First-principles data

Compound  Symmetry  Method  Optical reflectivity R at 450 nm [%]  Optical reflectivity R at 550 nm [%]  Optical reflectivity R at 633 nm [%]  Optical reflectivity R at 650 nm [%]
Rh₁₂La₂Si₇  P6̄, no. 174  r²SCAN  51  55  56  57
AuHgTlTe₂  P2/c, no. 13  r2SCAN+rVV10  42  40  41  42
Ti4Fe3Cu  P4/mmm  r²SCAN  49  51  52  52
InRh₆Mo  P4/mmm, no. 123  r²SCAN  70  74  69  68
AuSn4As2  P-1  r2SCAN+rVV10  63  66  67  68
Zn₆Ag₂Mg  Immm, no. 71  r²SCAN  74  71  69  71
Zn₂Au₄Mg₂Ba₃  P3̄m1, no. 164  r²SCAN  65  61  64  65
InNi₅Se  P4/mmm, no. 123  r²SCAN  46  62  65  66
CoTi₂B₂  P4/mbm, no. 127  r²SCAN  53  51  49  49
Mg6Ag2Ga  Immm  r²SCAN  83  84  83  83
GaZr₅  P6̄2m, no. 189  r²SCAN  56  60  64  64
Al₂Cu₄La₃  C2/m, no. 12  r²SCAN  52  61  64  65
Ca₄SbAs₂  I4̄2d, no. 122  r2SCAN+rVV10  37  27  18  17
Ir₂NiGe₃  R3̄c, no. 167  r²SCAN  47  55  59  60
InAu₈Ge₂  C2/m, no. 12  r²SCAN  69  71  72  73
NbZr₅  Cmmm, no. 65  r²SCAN  53  50  55  57